First-principles data

ScHfZnIn (P4mm) / PET-OMat-S (machine-learned potential) / C44 61.74 GPa / νH 0.331 / vL (polycrystal) 3.908 km s⁻¹ / polycrystalline transverse sound velocity 1.963 km s⁻¹ / θD from the mean sound velocity 240.5 K
NiAuAl₂ (R3m) / r²SCAN+rVV10 / volume 14.6 Å³/atom